1. HfSeS on PtTeSe: r2SCAN+rVV10 with HSE06 band edges (remark: this method failed a lab check: barrier for holes) VBO (PtTeSe relative to HfSeS) 0.472 eV
2. Fm-3m BaF2(110) on Pnma SrTa2O6(001): r2SCAN+rVV10 work of separation W_sep 0.855 J m⁻², shortest interatomic distance across the interface 2.15 Å, interface dipole (ID) -1.66 eV
3. SiH/InSe van der Waals heterostructure: r2SCAN+rVV10 interlayer binding energy 7.88 meV/Å², vertical distance between the layers 2.74 Å, interfacial dipole shift -0.00498 eV
4. InAs/Al₀.₆₂₅Ga₀.₃₇₅As₀.₄₃₇₅Sb₀.₅₆₂₅ on InP(001): HSE06 with spin–orbit coupling CBO (Al₀.₆₂₅Ga₀.₃₇₅As₀.₄₃₇₅Sb₀.₅₆₂₅ relative to InAs) 1.25 eV, VBO (InAs relative to Al₀.₆₂₅Ga₀.₃₇₅As₀.₄₃₇₅Sb₀.₅₆₂₅) -0.0768 eV, calculated energy gap of InAs 0.319 eV, calculated energy gap of Al₀.₆₂₅Ga₀.₃₇₅As₀.₄₃₇₅Sb₀.₅₆₂₅ 1.49 eV
5. Ga3BAs4 in I-42m: r2SCAN volume per atom 20.1 A^3/atom
6. Co₂MnGe (100)/SrTiO₃ (100) junction, coincidence cell 2: r2SCAN+rVV10 (remark: this method failed a lab check: work of separation) work of separation W_sep 2.87 J m⁻²
7. Nb₂IrB₂ in Cmmm: PBEsol formation energy per atom -0.72 eV atom⁻¹
8. P-3m1 TiTe2(0001) on P-3m1 MgO2H2(0001): r2SCAN+rVV10 with HSE06 band edges (remark: this method failed a lab check: a barrier's change between two metals on one substrate) Schottky barrier height for electrons 5.55 eV, Schottky barrier height for holes 0.994 eV
9. In (101)/BaO (100) junction: r2SCAN+rVV10 shortest interatomic distance across the interface 2.37 Å, interface dipole (ID) 2.60 eV
10. ε-GaSe (0001)/CaF₂ (111) junction: r2SCAN+rVV10 work of separation W_sep 0.322 J m⁻², shortest interatomic distance across the interface 3.34 Å, interface dipole (ID) -0.272 eV
11. Fe2Co6H in Fm-3m: r2SCAN density 8.56 g/cm³, ΔE vs. competing phases 119 meV/atom, energy of cohesion 4.43 eV atom⁻¹, DOS at EF 0.65 per eV per atom
12. SrCl₂ (111)/MgCl₂ (0001) junction: r2SCAN+rVV10 work of separation W_sep 0.133 J m⁻², shortest interatomic distance across the interface 3.37 Å, interface dipole (ID) -0.0345 eV